Calculated properties

- 4H-carborundum in P63mc, chromium incorporated on the silicon sublattice, 4H polytype, charge 0, spin 1, on the quasi-cubic site of Si, about C3v symmetry, nucleus: Si with 4 C at 1.88 to 1.89 Å, 5.07 Å from the atom with the most spin: PBEsol on HSE06 geometries local spin population from Voronoi analysis 0.000 electrons
- diamond cubic elemental silicon in Fd-3m, tin–zinc defect pair (Sn_{Si}–Zn_{Si}), charge -1, spin 1/2, about C3v symmetry, nucleus: Si with 4 Si at 2.35 to 2.36 Å, 3.91 Å from the atom with the most spin, mean of 3 alike: DD-PBE0 on HSE06 geometries local spin population from Voronoi analysis 0.029 electrons
- m-hafnium dioxide, carbon–vacancy defect pair (C_{O}–v_{O}), charge -1, spin 1/2, on the O site with 4 Hf at a mean 2.20 Å and the O site with 3 Hf at a mean 2.08 Å, about C1 symmetry, nucleus: Hf with 5 O at 2.06 to 2.30 Å and 1 C at 2.09 Å, 3.43 Å from the atom with the most spin: DD-PBE0 on HSE06 geometries local spin population from Voronoi analysis 0.150 electrons
- beta-trisilicon tetranitride, phosphorus–vacancy defect pair (P_{Si}–v_{N}), charge -1, spin 1/2, on the N site with 3 Si at a mean 1.74 Å, about C1 symmetry, nucleus: Si with 3 N at 1.78 to 1.83 Å, 2.82 Å from the atom with the most spin: PBEsol on HSE06 geometries (remark: this charge is never the stable one) local spin population from Voronoi analysis 0.186 electrons
- α-quartz SiO2 in P3221, P on Si's site next to interstitial O, charge 0, spin 1/2, about C2 symmetry, nucleus: Si with 4 O at 1.61 to 1.62 Å, 3.26 Å from the atom with the most spin, mean of 2 alike: HSE06 hybrid DFT local spin population from Voronoi analysis 0.000 electrons
- zinc-blende gallium monophosphide, phosphorus interstitial, charge 0, spin 1/2, about Cs symmetry, nucleus: Ga with 4 P at 2.24 to 2.40 Å, 2.24 Å from the atom with the most spin: PBEsol on HSE06 geometries local spin population from Voronoi analysis 0.014 electrons